HCl-mediated Al–O bond scission in the Al2O3 model cluster Al(OH)F(H2O)-OAl(OH)2(H2O) in water, reactants plus 3 explicit H2O, preformed etchant complex conc. 1 M, incoming group attaches to the metal first; PBE0-D3(BJ)/SMD//B3LYP-D4 (remark: this method missed its lab check; includes the metal's uptake of water; the metal may hold too few waters; forms with a further bridge, which can be much lower, were left out); relative Gibbs energy of the pre-reactive complex (25 °C, separated reactants as zero) -58.3 kJ mol⁻¹; ΔG of TS1 for Al-Cl bond formation at 25 °C with respect to the separate reactants -17.9 kJ mol⁻¹; free energy at 25 °C of the intermediate with the bond unbroken and a new non-aqua ligand on the metal centre, relative to the isolated reactants -46.9 kJ mol⁻¹; Gibbs energy at 25 °C of the second transition state, where the aluminum–oxygen bond breaks, referenced to infinitely separated reactants 11.6 kJ mol⁻¹; Gibbs free energy of the product complex relative to the separated reactants at 25 °C -27.6 kJ mol⁻¹
Na1 Sb3 Zn4 (P6_3/mmc, hexagonal), r2SCAN-optimized geometry; LAK + Boltzmann transport with a constant mean free path (remark: the same calculation in r2SCAN missed its lab check; its Fermi surface is small, so slight doping could change this greatly; it has a gap, or nearly one, in some functional, so may be no metal; the mean Hall coefficient's sign depends on the scattering that is assumed; may not be converged; so anisotropic that a polycrystal's value can lie far from the mean); normal Hall coefficient at 295 K (low field along a, negative for n-type conduction) 317 ×10⁻¹⁰ m³/C; ordinary weak-field Hall coefficient at 295 K with the field along the c axis (negative for electron-like carriers) 28.1 ×10⁻¹⁰ m³/C; ordinary RH at 295 K (low-field limit, directional average, negative if electron-like) 220 ×10⁻¹⁰ m³/C
InGaZnO4 quenched into the amorphous state at 3 K ps⁻¹, Zn atom (bonded to 4 O at 1.90 to 2.17 Å), sample 5, generated by quenching, no defect introduced; HSE06 on r2SCAN geometries (remark: such values missed their lab check; a learned potential made the glass); C_Q (e²qQ/h) of ⁶⁷Zn 27.6 MHz
tantalum (Im-3m, cubic), under [210] uniaxial tensile stress; r2SCAN; min. phonon freq. (17.5% tensile strain, small-supercell q-points, excl. Γ acoustic modes, imaginary if < 0) 0.82 THz
β-Ga2O3 (C2/m) with Br on 5.56% of the O sites (3.2×10²¹ cm⁻³), periodic array of neutral dopants, site beside 3 Ga (1 of them tetrahedral), at the undoped r2SCAN lattice, no spin-orbit coupling; TASK on r2SCAN geometries (remark: not checked against measurements; forms that distort the whole host were lower); electron–dopant coupling strength (RMS matrix element × cell volume, Δk = 0.87 Å⁻¹, 1.74 eV from the CB edge) 61 eV Å³
4H-silicon carbide, H_{i}-C_{Si}, 4H polytype, charge state -1, point group Cs; PBEsol at r2SCAN's lattice; carbon–hydrogen bond distance in the defect center 1.139 Å
gas-phase dissociation MoO(Me-amd)2 → Mo(Me-amd)2 + O, Me-amd: N,N'-dimethylacetamidinato; ωB97M-V//ωB97X-D3(BJ) (remark: not checked against measurements); bond dissociation energy at 0 K 6.95 eV
aqueous oxidation of the Si-H bond of Si(SiH3)3-H (a cluster model of silicon) by H2O2 with F⁻, 3 further explicit waters, etchant at 1 mol/L, its parts already together, a second alternative to the lowest path found, one-step oxidation; LC-ωPBE-D3(BJ)/SMD//B3LYP-D4 (remark: this method missed its lab check); activation free energy at 25 °C (largest rise from the reactants or any earlier minimum) 160.1 kJ mol⁻¹
gas-phase ion-pair formation e⁻ + AlMe(CF3) → AlMe⁺ + CF3⁻ + e⁻; ωB97M-V//ωB97X-D3(BJ) (remark: not checked against measurements); thermodynamic threshold energy at 0 K 7.70 eV
dissociative (e,2e) ionization of gas-phase HfCl2(NH2)2 to NH2⁺ and neutral HfCl2(NH2); ωB97M-V//ωB97X-D3(BJ) (remark: not checked against measurements); thermodynamic threshold energy at 0 K 15.74 eV
amorphous phase of In-Ga-Zn-O with 3:1:2 cation stoichiometry, O atom (bonded to 2 In and 1 Ga; 3.94 Å from the defect) at an O vacancy (charge +2; the missing O was bonded to 3 In and 1 Zn; nearest metals Zn at 1.9 Å, In at 1.9 Å, In at 2.6 Å, In at 2.9 Å and In at 3.0 Å); LAK on r2SCAN geometries (remark: such values missed their lab check; a learned potential made the glass); oxygen-17 quadrupolar coupling C_Q 5.21 MHz
molybdenum–indium neutral-atom pair in isolation, energies in the center-of-mass system, collision at zero impact parameter, lowest state found; scalar-relativistic CCSD(T) (remark: not checked against measurements; less sure, as one determinant describes the pair poorly); classical turning point at 10 eV 1.773 Å; classical turning point at 30 eV 1.510 Å
otherwise H-covered Si(001)-2×1, reaction Si2H6(g) → SiH3* + SiH3* (dissociative adsorption; SiH3 goes to the Ge atom and SiH3 to the Si atom) at neighbouring atoms of two dimers in one row (bare Si and bare Ge), 2.36 nm² cell; transition-state theory on RPBE//r2SCAN+rVV10 (remark: r2SCAN+rVV10 missed its lab check on barriers); log10 of the number of barrier crossings per second per free site from the gas at 1 Torr, 400 °C -2.9; log10 of the number of barrier crossings per second per free site from the gas at 1 Torr, 600 °C -1.8; log10 of the number of barrier crossings per second per free site from the gas at 1 Torr, 800 °C -1.1; log10 of the number of barrier crossings per second per free site from the gas at 1 Torr, 1000 °C -0.5
gas-phase reaction Y(allyl)3 → Y(allyl)2 + allyl; a collision-limit estimate on CCSD(T)//PBE0-D3(BJ) (remark: not checked against measurements; the program warned about an electronic state); maximum possible log10 k∞ at 200 °C, k∞ in s⁻¹ -14.4; maximum possible log10 k∞ at 300 °C, k∞ in s⁻¹ -8.4; maximum possible log10 k∞ at 400 °C, k∞ in s⁻¹ -4.2
PbF2(111) in the β phase, reaction Pb(acac)* + F* → Pb vacancy + PbF(acac)(g) at a top Pb atom (originally bonded to 7 F), 1.35 nm² surface cell; rev-vdW-DF2//r2SCAN+rVV10 (remark: not checked against measurements; the vacancy's form may be peculiar to r2SCAN+rVV10); desorption energy of the etching product 2.58 eV
Si(110), with one H on each top Si atom, etch step (*Si)(*SiH)SiF2 + HCl(g) → (*Si)SiClF2 + *SiH2 (HCl breaking the Si-Si chain bond; once the site has reacted with 1 HF), 1.25 nm² cell; HSE06-D3(BJ)//r2SCAN+rVV10 with a CCSD(T) cluster correction (remark: r2SCAN+rVV10 missed its lab check on barriers); activation energy Ea with respect to the adsorbed reactant state 1.69 eV; transition-state energy minus the sum of the isolated reactant energies 1.49 eV; backward barrier 1.43 eV